Simulation summary

A surface Co atom (bonded to H and 9 Co; level with the adsorbate-free surface's top heavy atom; one of 2 alike) beside the adsorbed product of the step GeH4 → GeH3* + H* on bare Co(0001) (coverage 1.19 per nm²) was studied in RPBE ΔSCF on r2SCAN+rVV10 geometries (remark: its lab check passed, but had no case like this; its calibration, in a metal, may not carry over; the product may have lower forms; about the mean of a spin-split line), where its core-level Co 2p3/2 binding energy (from the Fermi level, calibrated to one measured line) equals 778.18 eV.